Calculated properties

crystal & case & theory & remark & net s spin on the atom (in its PAW sphere) [electrons] \\
\hline
low-density amorphous InGaZnO$_{4}$ (4.75 g/cm³) & H atom (no metal; nearest O at 2.59 and 3.43 Å; H at 0.747 Å) at an O vacancy holding two H (charge +1; as H2; the missing O was bonded to 1 Ga and 2 Zn; nearest metals Ga at 1.8 Å, Zn at 2.6 Å, Zn at 2.8 Å, In at 3.1 Å and Ga at 3.7 Å) & LAK on r2SCAN geometries & a learned potential made the glass; the structure isn't a minimum in HSE06; this form is never the stable one in HSE06 & 0.001 \\